DFT results

When Pd3YS4 [Pm-3n, No. 223] is calculated with r2SCAN, the interband imaginary permittivity ε″ at 3 eV is 9.7 and the interband imaginary permittivity ε″ at 5 eV is 7.5.
We ran r2SCAN on LaIr2GaSi [P4/nmm] and found that its interband imaginary permittivity ε″ at 3 eV is 15 and its interband imaginary permittivity ε″ at 5 eV is 8.0.
We ran r2SCAN on Sc2GeTe [P63/mmc, No. 194] and found that its interband imaginary permittivity ε″ at 0.5 eV is 4.4, its interband imaginary permittivity ε″ at 0.75 eV is 8.5, its interband imaginary permittivity ε″ at 1 eV is 16, its interband imaginary permittivity ε″ at 1.25 eV is 15, its interband imaginary permittivity ε″ at 1.5 eV is 17 and its interband imaginary permittivity ε″ at 2 eV is 15.
When Bi2Sc4AsTe [P2/m, No. 10] is calculated with r²SCAN+rVV10, the interband imaginary permittivity ε″ at 0.5 eV is 6.5, the interband imaginary permittivity ε″ at 0.75 eV is 9.7, the interband imaginary permittivity ε″ at 1 eV is 11, the interband imaginary permittivity ε″ at 1.25 eV is 12, the interband imaginary permittivity ε″ at 1.5 eV is 12 and the interband imaginary permittivity ε″ at 2 eV is 11.
We ran r2SCAN on TlLiTeS3 [Cmcm, No. 63] and found that its interband imaginary permittivity ε″ at 3 eV is 16 and its interband imaginary permittivity ε″ at 5 eV is 6.1.
We ran r2SCAN on Sn2Sc2La2O [I4/mmm, No. 139] and found that its interband imaginary permittivity ε″ at 0.5 eV is 27, its interband imaginary permittivity ε″ at 0.75 eV is 19, its interband imaginary permittivity ε″ at 1 eV is 17, its interband imaginary permittivity ε″ at 1.25 eV is 16, its interband imaginary permittivity ε″ at 1.5 eV is 15 and its interband imaginary permittivity ε″ at 2 eV is 14.
We ran r2SCAN on Al6Re [Cmcm, No. 63] and found that its interband imaginary permittivity ε″ at 3 eV is 27 and its interband imaginary permittivity ε″ at 5 eV is 10.
We ran r2SCAN on Ba2Ni3Ge2 [Pmma] and found that its interband imaginary permittivity ε″ at 3 eV is 7.8 and its interband imaginary permittivity ε″ at 5 eV is 6.0.
We ran r2SCAN on Al3Ni2Nd [P6/mmm, No. 191] and found that its interband imaginary permittivity ε″ at 3 eV is 13 and its interband imaginary permittivity ε″ at 5 eV is 10.
We ran r2SCAN on CuIrTiMg [F-43m, No. 216] and found that its interband imaginary permittivity ε″ at 0.5 eV is 40, its interband imaginary permittivity ε″ at 0.75 eV is 38, its interband imaginary permittivity ε″ at 1 eV is 34, its interband imaginary permittivity ε″ at 1.25 eV is 21, its interband imaginary permittivity ε″ at 1.5 eV is 15 and its interband imaginary permittivity ε″ at 2 eV is 20.
We ran r2SCAN on Sn6MgSr [Amm2, No. 38] and found that its interband imaginary permittivity ε″ at 3 eV is 13 and its interband imaginary permittivity ε″ at 5 eV is 4.2.
We ran r2SCAN on Al6PdSr [P4/mmm, No. 123] and found that its interband imaginary permittivity ε″ at 0.5 eV is 38, its interband imaginary permittivity ε″ at 0.75 eV is 30, its interband imaginary permittivity ε″ at 1 eV is 32, its interband imaginary permittivity ε″ at 1.25 eV is 27, its interband imaginary permittivity ε″ at 1.5 eV is 20 and its interband imaginary permittivity ε″ at 2 eV is 20.
We ran r2SCAN on GaPd7P2 [I4/mmm, No. 139] and found that its interband imaginary permittivity ε″ at 0.5 eV is 34, its interband imaginary permittivity ε″ at 0.75 eV is 22, its interband imaginary permittivity ε″ at 1 eV is 25, its interband imaginary permittivity ε″ at 1.25 eV is 43, its interband imaginary permittivity ε″ at 1.5 eV is 35 and its interband imaginary permittivity ε″ at 2 eV is 22.
We ran r²SCAN+rVV10 on Ba3InBi [C2/m] and found that its interband imaginary permittivity ε″ at 3 eV is 11 and its interband imaginary permittivity ε″ at 5 eV is 5.2.
We ran r²SCAN+rVV10 on Ba4SbOTe [Cmcm, No. 63] and found that its interband imaginary permittivity ε″ at 3 eV is 5.2 and its interband imaginary permittivity ε″ at 5 eV is 6.0.
When BaGeF [R-3m, No. 166] is calculated with r2SCAN, the interband imaginary permittivity ε″ at 0.5 eV is 0.60, the interband imaginary permittivity ε″ at 0.75 eV is 0.55, the interband imaginary permittivity ε″ at 1 eV is 2.2, the interband imaginary permittivity ε″ at 1.25 eV is 4.9, the interband imaginary permittivity ε″ at 1.5 eV is 4.6 and the interband imaginary permittivity ε″ at 2 eV is 8.0.
We ran r2SCAN on Sc2Ni3Rh [R-3m] and found that its interband imaginary permittivity ε″ at 0.5 eV is 89, its interband imaginary permittivity ε″ at 0.75 eV is 62, its interband imaginary permittivity ε″ at 1 eV is 39, its interband imaginary permittivity ε″ at 1.25 eV is 34, its interband imaginary permittivity ε″ at 1.5 eV is 34 and its interband imaginary permittivity ε″ at 2 eV is 27.
We ran r²SCAN+rVV10 on Sr6Si2ON [Fm-3m, No. 225] and found that its interband imaginary permittivity ε″ at 0.5 eV is 7.0, its interband imaginary permittivity ε″ at 0.75 eV is 3.8, its interband imaginary permittivity ε″ at 1 eV is 3.1, its interband imaginary permittivity ε″ at 1.25 eV is 1.4, its interband imaginary permittivity ε″ at 1.5 eV is 1.3 and its interband imaginary permittivity ε″ at 2 eV is 2.1.
We ran r2SCAN on Ga2Y4C [I4/mmm, No. 139] and found that its interband imaginary permittivity ε″ at 0.5 eV is 16, its interband imaginary permittivity ε″ at 0.75 eV is 19, its interband imaginary permittivity ε″ at 1 eV is 24, its interband imaginary permittivity ε″ at 1.25 eV is 21, its interband imaginary permittivity ε″ at 1.5 eV is 27 and its interband imaginary permittivity ε″ at 2 eV is 21.
When FeMn3N [Pm-3m, No. 221] is calculated with r2SCAN, the interband imaginary permittivity ε″ at 0.5 eV is 46, the interband imaginary permittivity ε″ at 0.75 eV is 42, the interband imaginary permittivity ε″ at 1 eV is 33, the interband imaginary permittivity ε″ at 1.25 eV is 30, the interband imaginary permittivity ε″ at 1.5 eV is 22 and the interband imaginary permittivity ε″ at 2 eV is 18.
When Y3MgCu8 [R3m] is calculated with r2SCAN, the interband imaginary permittivity ε″ at 0.5 eV is 114, the interband imaginary permittivity ε″ at 0.75 eV is 62, the interband imaginary permittivity ε″ at 1 eV is 38, the interband imaginary permittivity ε″ at 1.25 eV is 29, the interband imaginary permittivity ε″ at 1.5 eV is 20 and the interband imaginary permittivity ε″ at 2 eV is 14.
We ran r2SCAN on cubic Laves phase Mg2Gd and found that its interband imaginary permittivity ε″ at 0.5 eV is 86, its interband imaginary permittivity ε″ at 0.75 eV is 52, its interband imaginary permittivity ε″ at 1 eV is 39, its interband imaginary permittivity ε″ at 1.25 eV is 28, its interband imaginary permittivity ε″ at 1.5 eV is 22 and its interband imaginary permittivity ε″ at 2 eV is 13.
We ran r2SCAN on AlZn3Y2 [Imm2, No. 44] and found that its interband imaginary permittivity ε″ at 3 eV is 7.8 and its interband imaginary permittivity ε″ at 5 eV is 8.9.
We ran r2SCAN on ZnAgMg2 [P4/mmm, No. 123] and found that its interband imaginary permittivity ε″ at 0.5 eV is 37, its interband imaginary permittivity ε″ at 0.75 eV is 34, its interband imaginary permittivity ε″ at 1 eV is 34, its interband imaginary permittivity ε″ at 1.25 eV is 57, its interband imaginary permittivity ε″ at 1.5 eV is 36 and its interband imaginary permittivity ε″ at 2 eV is 13.